Computed values

| crystal | symmetry | functional | remark | ΔHf [eV atom⁻¹] |
|---|---|---|---|---|
| VSn₂S₃Se₃ | Cm, No. 8 | DFT-LDA | doubtful | -0.53 |